Within DFT (LDA), tetragonal Hf9Pd11 (#87) (under 4 GPa) is found to have a D(E) averaged from about 0.4 eV below to about 0.4 eV above E_F of 0.741 states/eV per atom.
tetragonal ordered In2.5Ga0.5Te4 (#82) (under 1.5 GPa) was studied in DFT-PBEsol, where its D(E) averaged from about 0.4 eV below to about 0.4 eV above E_F equals 0.263 states/eV per atom.
Within DFT-r2SCAN, orthorhombic W2Ni2AgAu (#74) (with the lattice vectors of W2Pt2AgAu) is found to have a D(E) averaged from about 0.4 eV below to about 0.4 eV above E_F of 0.505 states/eV per atom.
pyrochlore PbSnO3 (under 6 GPa) was studied in DFT-HSE06, where its D(E) averaged from about 0.4 eV below to about 0.4 eV above E_F equals 0.341 states/eV per atom.
orthorhombic WTi3O8 (#71) was studied in DFT-r2SCAN, where its D(E) averaged from about 0.4 eV below to about 0.4 eV above E_F equals 0.378 states/eV per atom, its near-E_F spin polarization equals 58.77 % and its largest local magnetic moment (spin contribution) equals 0.917 μ_B.
rhombohedral Al6Se3S2 (#166) (with the lattice vectors of In6Se3S2) was studied in DFT-PBEsol, where its D(E) averaged from about 0.4 eV below to about 0.4 eV above E_F equals 0.193 states/eV per atom.
Within rVV10, monoclinic ordered WTe1.75S0.25 (#6) (+1.5% (001) biaxial strain) is found to have a D(E) averaged from about 0.4 eV below to about 0.4 eV above E_F of 0.323 states/eV per atom, a strain energy per atom of 5.601 meV/atom and an average in-plane stress (σ_xx + σ_yy)/2 (tensile > 0) of 2.160 GPa.
monoclinic ordered Ta0.5Nb0.5SiP (#6) (with the lattice vectors of TaNbAs2P2) was studied in DFT-PBEsol (remark: doubtful: a control may not isolate what it is meant to, or may not be quite as described), where its D(E) averaged from about 0.4 eV below to about 0.4 eV above E_F equals 0.475 states/eV per atom.
Within MS-PBEl, orthorhombic BeAg2GeSe4 (#40) is found to have a D(E) averaged from about 0.4 eV below to about 0.4 eV above E_F of 0.383 states/eV per atom.
Within DFT-PBEsol, cubic Au2ZnIn3 (#224) is found to have a D(E) averaged from about 0.4 eV below to about 0.4 eV above E_F of 0.345 states/eV per atom.
Within DFT (LDA), trigonal Hf3SnSe3Te5 (#156) (under 3 GPa) is found to have a D(E) averaged from about 0.4 eV below to about 0.4 eV above E_F of 0.267 states/eV per atom.
tetragonal UPdSb2 (#129) (+1% (001) biaxial strain) was studied in HSE12s, where its D(E) averaged from about 0.4 eV below to about 0.4 eV above E_F equals 0.379 states/eV per atom and its largest local magnetic moment (spin contribution) equals 2.011 μ_B.
Within v2-sregTM, Ti5Ru6 (Immm) (-1% biaxial strain in the (100) plane) is found to have a D(E) averaged from about 0.4 eV below to about 0.4 eV above E_F of 0.686 states/eV per atom.
Within DFT (LDA), monoclinic RuNi7Si8 (#8) is found to have a D(E) averaged from about 0.4 eV below to about 0.4 eV above E_F of 0.285 states/eV per atom.
monoclinic Y4Pb3Si5 (#5) was studied in DFT (LDA), where its D(E) averaged from about 0.4 eV below to about 0.4 eV above E_F equals 0.448 states/eV per atom.
Within r2SCAN+SOC, La6Bi3PSe2 (C2/m) is found to have a D(E) averaged from about 0.4 eV below to about 0.4 eV above E_F of 0.388 states/eV per atom.